DFT results

a CuInP2S6-type monolayer of CuInP2Se6, relaxed from a polar start, dipole pointing up by HSE06 on r2SCAN+rVV10 geometries (remark: not checked against measurements; another form is lower than the polar one) => 2D sheet polarization normal to the plane (positive toward the top) 3.320 pC/m, V(top vacuum) − V(bottom vacuum) 0.375 V
one-layer-thick CuInP2S6 sheet with a CuInP2S6-type crystal structure, -2% in-plane biaxial strain, relaxation started from the polar phase, upward polarization by PBEsol in Quantum ESPRESSO on VASP's geometries (remark: not checked against measurements) => 2D sheet polarization normal to the plane (positive toward the top) 3.600 pC/m